{"formula": "B at the Σ5 (001) twist grain boundary in fcc Cu", "case": "interstitial, 1.56 solute atoms per nm²", "xc": "DFT-r2SCAN", "remark": "the solute changed the boundary's structure", "shortest B-Cu distance [Å]": 2.12, "Bader charge of the B solute [e]": -0.39, "expansion normal to the boundary, relative to the clean one [Å]": 0.05}
{"formula": "SiH3SiH2SiH2 adsorbed on Si-terminated Mo3Si(110) precovered with 14.8 F per nm²", "case": "1.35 nm² cell", "xc": "r2SCAN+rVV10//rev-vdW-DF2", "remark": "the same calculation in rev-vdW-DF2 missed its lab check on clean surfaces; the surface itself rearranges; the layer rearranges into a lower form than its reference; the layer has a lower arrangement that the search missed; may include a further rebuilding of the surface", "formation energy (against SiH4(g) and H2(g)) [eV]": -0.49}
{"formula": "the gas-phase insertion SiH2I2 + SiHCl → SiH2ClSiHI2", "xc": "ωB97M-V//ωB97X-D3(BJ)", "reaction enthalpy at 298 K [kJ/mol]": -182.4, "Gibbs energy of reaction at 100 °C and 1 bar [kJ/mol]": -122.4, "Gibbs energy of reaction at 200 °C and 1 bar [kJ/mol]": -105.4, "Gibbs energy of reaction at 300 °C and 1 bar [kJ/mol]": -88.4, "Gibbs energy of reaction at 400 °C and 1 bar [kJ/mol]": -71.5}
{"formula": "layered hexagonal (held flat) AlN with Ca on 16.7% of the cation sites and Si on 16.7% of the cation sites", "case": "clamped to the wurtzite phase's (0001) plane at +3% biaxial strain, one quasi-random Al32Ca8Si8N48 cell", "xc": "DFT (LDA)", "remark": "not checked against measurements", "lattice constant a [Å]": 3.257, "lattice constant c [Å]": 4.358}
{"formula": "IrSi", "sg": "Pnma, no. 62", "case": "Brᵢ diffusion, in its stable configuration Br displaces Si and occupies its site, along [010], where diffusion is fastest, Br₂ pressure of 1 bar, dilute limit assumed, compound formation neglected", "xc": "RPBE + harmonic transition-state theory on rescaled r2SCAN geometries and vibrations", "remark": "not checked against measurements; the lowest interstitial has a host atom off its site, which may take a high barrier to reach; the small cell strains the interstitial, raising its energy; the small cell strains the saddle, raising its energy", "log10 of the permeability in atoms/(m s) (100 °C)": -79.2, "log10 of the permeability in atoms/(m s) (400 °C)": -36.2, "log10 of the permeability in atoms/(m s) (800 °C)": -16.2}
{"formula": "OOH adsorbed at Ru(0001) with 1.9 nm⁻² of pre-adsorbed chd", "case": "1.59 nm² cell, chd: 1,3-cyclohexadiene", "xc": "rev-vdW-DF2", "remark": "this method missed its lab check on clean surfaces; an adsorbed state may be short-lived", "formation energy (against H2O(g) and H2(g)) [eV]": 2.81}
{"formula": "amorphous In-Ga oxide (In:Ga = 3:1)", "case": "O atom (bonded to 3 In and 1 Ga; 2.70 Å from the defect) at an O vacancy holding one H (charge -1; as H on metal; the missing O was bonded to 3 In and 1 Ga; nearest metals Ga at 1.7 Å, In at 1.9 Å, In at 2.4 Å, In at 2.5 Å and In at 3.6 Å)", "xc": "DFT-r2SCAN", "remark": "not checked against measurements; a learned potential made the glass; it may ionize in a larger cell; metals trap two of the electrons, and in HSE06 such forms are almost never as stable as charge +1; without the cell's charged background, about 0.2 eV higher per unit of positive charge; with the core hole its sign may differ", "initial-state O 1s binding-energy shift (relative to its element's mean in the defect-free film) [eV]": 0.17, "initial-state O 1s binding-energy shift (relative to the same atom without the defect) [eV]": -0.03}
{"formula": "amorphous In-Ga-Zn-O (In:Ga:Zn = 3:1:1)", "case": "O atom (neighbours Zn at 2.01 Å (which has 4 O), In at 2.12 Å (5 O), In at 2.15 Å (5 O), In at 2.18 Å (5 O)), defect-free, melt-quenched sample 6", "xc": "LAK ΔSCF on r2SCAN geometries", "remark": "not checked against measurements; a learned potential made the glass", "core-level O 1s binding-energy shift (relative to its element's mean in the defect-free film) [eV]": 0.32}
{"formula": "SiH3 adsorbed on Si-terminated tetragonal WSi2(112) precovered with 4.0 N(CH3)2 per nm²", "case": "1.24 nm² cell", "xc": "r2SCAN+rVV10//rev-vdW-DF2", "remark": "the same calculation in rev-vdW-DF2 missed its lab check on clean surfaces; an adsorbed state may be short-lived", "change in adsorption energy from the clean surface (positive if weaker) [eV]": 0.41}
{"formula": "HfO₂ with the monoclinic P21/c structure and dual cation substitution by Ba (6.25%) and W (6.25%)", "case": "zero stress, one Hf₂₈Ba₂W₂O₆₄ special quasirandom structure (SQS)", "xc": "r2SCAN+rVV10", "mean Born effective charge of Ba [e]": 2.93, "mean Born effective charge of Hf [e]": 5.21, "mean Born effective charge of W [e]": 6.95, "mean Born effective charge of O [e]": -2.59}
{"formula": "wurtzite AlN with 8.33% Sr and 8.33% Hf on the cation sublattice", "case": "zero stress, one Al₄₀Sr₄Hf₄N₄₈ special quasirandom structure (SQS)", "xc": "HSE06 on r2SCAN+rVV10 geometries", "remark": "this method missed its lab check", "theoretical band gap (counting any defect levels) [eV]": 3.54}
{"formula": "aminated monoclinic HfO2(001), with 3.8 bridging NH2 and 3.8 bridging OH per nm², then modified (NH2 replaced by Cl: 3.8 per nm²)", "case": "recoil ejection of HfCl from the surface, kick along the outward normal to the group HfCl as a whole with ligands that it shared with its neighbours, which has 5 Hf-O and 1 Cl-Hf bonds to the surface and whose Hf lies 2.26 Å below the highest atom, 1.06 nm² cell at 0 K, one trajectory after a recoil of 14.53 eV, the departing fragment being the kicked atoms with any ligands that hung on them, less any that have broken away", "xc": "r2SCAN molecular dynamics", "remark": "may be off, as the trajectory didn't conserve energy well", "magnetic moment within the departing fragment's atomic spheres (at 14.8 fs) [μB]": 0.00, "magnetic moment within the departing fragment's atomic spheres (at 31.3 fs) [μB]": 0.00, "magnetic moment within the departing fragment's atomic spheres (at 49.3 fs) [μB]": 0.00, "magnetic moment within the departing fragment's atomic spheres (at 71.8 fs) [μB]": 0.00, "magnetic moment within the departing fragment's atomic spheres (at 98.8 fs) [μB]": 0.00, "magnetic moment within the departing fragment's atomic spheres (at 132.25 fs) [μB]": 0.00}
{"formula": "NbB₂", "sg": "P6/mmm, no. 191", "case": "palladium diffusion by exchange with a vacancy, on the Nb sublattice, in a pair with one Nb vacancy", "xc": "DFT-r2SCAN", "remark": "not checked against measurements; the ideal crystal is unstable in this method", "solute-vacancy binding energy (positive if they attract) [eV]": 0.15}
{"formula": "GaAs", "case": "gallium vacancy neighboring an arsenic-on-gallium antisite defect, M_tot = 0 μ_B at q = -1, M_tot = 1 μ_B at q = -2", "xc": "HISS", "remark": "such values missed their lab check", "emission width at 0 K (hole capture at charge -2) [eV]": 0.14}
{"formula": "Si vacancy near the SiO₂/relaxed Si₀.₅Ge₀.₅(001) interface", "case": "depth in Si₀.₅Ge₀.₅ = 4.9 Å relative to interface 2, first-shell neighbours 2×Ge, 2×Si", "xc": "DFT-r2SCAN", "remark": "one site in one model; a metastable level in HSE06; a nearby site is lower; a lower state of another sort isn't counted; the same calculation in HSE06 missed its lab check", "transition level above valence band of Si0.5Ge0.5 (0/-1) [eV]": 0.32}
{"formula": "thermal ALD of platinum on Pt(111) with Pt(CH₂CHCH₂)₂ as the precursor, followed by NH₃ and then H₂", "case": "doses: 10 Pa for 2 s then 100 Pa for 10 s then 100 Pa for 10 s, with 5 s purges", "xc": "a mean-field microkinetic model on rev-vdW-DF2 (worse than guessing on published processes)", "remark": "this model missed its lab check; the precursor already loosens a ligand as it lands; the model has no sink for the precursor's carbon, so any that stays limits growth; self-limited growth; growth that counts as self-limited may still rise with the dose", "net Pt growth per cycle (300 °C) [atoms/nm²]": 8.1}
{"formula": "RuAl (CsCl-type) Σ7(321)[1̄11] STGB with Mn substituted for Al", "case": "with 1.0 solute atoms per square nanometre", "xc": "DFT-r2SCAN", "remark": "not checked against measurements; the solute's site lies off the boundary plane", "segregation energy from the same sort of site in bulk RuAl (negative if bound) (most stable site) [eV]": -0.04}
{"formula": "an extra He atom in amorphous Ti37Al27C36", "case": "mean over cells, most stable site half filled in equilibrium with ideal He gas", "xc": "DFT-r2SCAN", "remark": "not checked against measurements; a site's energy may be too low, if the glass itself settled; a cell of the glass isn't fully settled; a most stable site has a host atom moved to another place, and a lower one may have been missed; a learned potential made the glass", "log10 of the gas pressure in bar (25 °C)": 30.4, "log10 of the gas pressure in bar (100 °C)": 25.5, "log10 of the gas pressure in bar (400 °C)": 16.8}
{"formula": "amorphous In-Ga-Zn-O (In:Ga:Zn = 10:1:1)", "case": "O atom (bonded to 2 In and 1 Ga; to 3 In and 1 Ga without the defect; 3.24 Å from the defect) at an O vacancy (charge 0; the missing O was bonded to 3 In; nearest metals In at 2.1 Å, In at 2.2 Å, In at 2.8 Å, In at 3.6 Å and In at 3.6 Å)", "xc": "HSE06 on r2SCAN geometries", "remark": "such values missed their lab check; a learned potential made the glass; it may ionize in a larger cell; includes a lasting rearrangement of the glass", "quadrupole coupling C_Q of ¹⁷O [MHz]": 5.72}
{"formula": "wurtzite BeO", "case": "V_O-mediated Cl_O diffusion, path: the lowest for long-range travel within one plane, charge +3", "xc": "DFT-HSE06", "remark": "the pair may not be bound; a rival form or path lies close; not checked against measurements", "migration volume (positive if pressure raises the barrier) [Å³]": 2.6, "slope of the migration barrier with tensile biaxial strain in the (001) plane [meV/%]": -78, "slope of the migration barrier with tensile strain under uniaxial stress along [100] (minimum over orientations) [meV/%]": -53, "slope of the migration barrier with tensile strain under uniaxial stress along [100] (maximum over orientations) [meV/%]": 18}
{"formula": "first transition state in the aqueous cleavage of the Si-Si bond of SiH(OSiH3)(SiH3)-SiH3 (a cluster model of silicon's native oxide) by water (helped by NH3)", "case": "3 further explicit waters, etchant at 1 mol/L, associative path; at this point: Si-O forms and H transfer", "xc": "ωB97M-V/SMD//B3LYP-D4", "Si-Si Wiberg bond order (bond to the leaving group)": 0.96, "intrinsic atomic orbital charge on the central Si [e]": 0.68, "intrinsic atomic orbital charge on the leaving Si [e]": 0.36, "Si-O Wiberg bond order (forming bond)": 0.16}
{"formula": "amorphous InGaZnO4 with 6.9 OH per nm²", "case": "band of the Si-H stretch of SiH2 bonded to N and O (the higher in wavenumber of 2 such; one mode per cell) at the reacting site before the step O-H* + O-SiH2(NEt2)* → (O)2SiH2* + HNEt2 (earlier: SiH2(NEt2)2 binds at O-H and loses NEt2 as HNEt2), 1.2 nm² cell", "xc": "rev-vdW-DF2", "remark": "one small patch, and a learned potential made the glass", "mean length of the stretching bonds [Å]": 1.496}
{"formula": "missing sulfur atom with 2 added hydrogen atoms near the monolayer-MoS₂/amorphous-Al₂O₃ interface", "case": "1.5 Å from interface 1 in monolayer MoS₂", "xc": "HSE06+D3(BJ)", "remark": "one site in one model; not checked against measurements", "binding energy (positive if bound) relative to 2 separate atoms of interstitial H 1.0 Å into the amorphous Al2O3 (Fermi level at the VBM of monolayer MoS2) [eV]": -1.05, "binding energy (positive if bound) relative to 2 separate atoms of interstitial H 1.0 Å into the amorphous Al2O3 (Fermi level at mid-gap of monolayer MoS2) [eV]": -0.59, "binding energy (positive if bound) relative to 2 separate atoms of interstitial H 1.0 Å into the amorphous Al2O3 (Fermi level at the CBM of monolayer MoS2) [eV]": 0.63}
{"formula": "gallium zinc oxide (amorphous, 1 Ga per 1 Zn)", "case": "Ga atom (neighbours O at 1.82, 1.85 and 1.86 Å; H at 1.65 Å; nearest metal Zn at 3.03 Å; 1.65 Å from the defect) at an O vacancy holding one H (charge +1; as H on metal; the missing O was bonded to 2 Ga and 1 Zn; nearest metals Zn at 1.9 Å, Ga at 2.0 Å, Ga at 3.1 Å, Zn at 3.3 Å and Zn at 3.5 Å)", "xc": "DFT-r2SCAN", "remark": "such values missed their lab check; a learned potential made the glass", "quadrupole coupling C_Q of ⁷¹Ga [MHz]": -9.1, "field-gradient asymmetry η": 0.35}
{"formula": "an O vacancy near the interface of amorphous SiO2 on β-Ga2O3(-201)", "case": "1.2 Å into the β-Ga2O3 from interface 2, at a site bonded to 3 Ga + 1 Si", "xc": "HISS", "remark": "one site in one model; a metastable level in HSE06; not converged with the cell's size; the same calculation in HSE06 missed its lab check", "transition level above valence band of β-Ga2O3 (+2/+1) [eV]": 4.54}
{"formula": "a shorted capacitor of polar (Pca21) HfO2 (111) between Ru(0001) electrodes", "case": "8 cation planes thick, hcp Ru strained to fit the film, abrupt single-domain model, polarization counted from cubic fluorite, planes counted from the interface that the polarization points away from", "xc": "r2SCAN+rVV10", "remark": "not checked against measurements", "mean cation Bader charge in cation plane 1 [e]": 2.57, "mean cation Bader charge in cation plane 2 [e]": 2.66, "mean cation Bader charge in cation plane 3 [e]": 2.66, "mean cation Bader charge in cation plane 4 [e]": 2.66, "mean cation Bader charge in cation plane 5 [e]": 2.66, "mean cation Bader charge in cation plane 6 [e]": 2.66}
{"formula": "Ge(100)-(2×1), with one H on each dimer atom", "case": "etch step (*Ge)2(*GeH)GeH + HBr(g) → (*Ge)(*GeH)GeHBr + *GeH (HBr breaking the Ge-Ge back bond), 1.28 nm² cell", "xc": "HSE06-D3(BJ)//r2SCAN+rVV10", "remark": "not checked against measurements", "adsorption energy before reaction (negative if bound) [eV]": -0.29, "reaction energy (from the separated reactants to the product) [eV]": -0.04}
{"formula": "aqueous-phase deprotonation step [Cd(C₂O₄)(H₂O)₄] → [Cd(C₂O₄)(OH)(H₂O)₂]⁻ + H₂O + H⁺", "case": "ligand, in any protonation state: oxalate", "xc": "DLPNO-CCSD(T)/CBS//B3LYP-D4 plus ωB97M-V/SMD solvation with no outer waters and a literature proton hydration energy", "remark": "the same calculation in ωB97M-V/SMD missed its lab check; the method's mean absolute error on like measurements is 4.4 log units", "pKa at 25 °C": 10.7}
{"formula": "beta-Si₃N₄", "case": "technetium atom occupying a silicon lattice site, spin-polarized, total moment 2 μB at charge state -3 and 3 μB at charge state -4, not the lowest-energy structure but a metastable one at charge state -3", "xc": "DFT-r2SCAN", "remark": "one charge is never the lowest (negative U); an unsure charge correction; one vibration describes it poorly; such barriers missed their lab check, and real ones can be far lower", "classical capture barrier from the configuration-coordinate curves (electron capture at charge -3) [eV]": 0.36, "Marcus capture barrier (electron capture at charge -3) [eV]": 0.08, "Marcus capture barrier (hole capture at charge -4) [eV]": 0.94}
{"formula": "Si-O cleavage by H₂F₃⁻(aq) in a borosilicate glass model (cluster: Si(OH)₃-OB(OH)₃⁻)", "case": "with 3 extra explicit water molecules and 1 M etchant, via an associative route", "xc": "LC-ωPBE-D3(BJ)/SMD//B3LYP-D4", "remark": "this method missed its lab check; continuum solvation is poor at so high a charge", "Gibbs energy of the product complex relative to the separated reactants (25 °C) [kJ/mol]": -2.0}
{"formula": "HfZrO₄", "sg": "Pc, no. 7", "case": "tungsten atom occupying a hafnium lattice site neighboring a strontium atom occupying a hafnium lattice site, polar orthorhombic phase, Hf and Zr in alternate (001) planes, charge -2, spin 1, about C1 symmetry, nucleus: Sr with 8 O at 2.26 to 3.02 Å, part of the defect, 3.71 Å from the atom with the most spin", "xc": "r2SCAN on HSE06 geometries", "remark": "the isotropic part lacks core polarization", "isotropic ⁸⁷Sr hyperfine coupling a [MHz]": -0.47, "axial ⁸⁷Sr hyperfine coupling b (A∥ = a + 2b) [MHz]": -0.14}
{"formula": "CO on an AlN(101̄0) slab terminated by one OH per top Al atom and one H per top N atom", "case": "adsorbed without dissociation, 1.08/nm²", "xc": "rev-vdW-DF2//r2SCAN+rVV10", "remark": "not checked against measurements; the surface is metastable, as it has a lower form", "adsorption energy (negative if bound) [eV]": -0.16}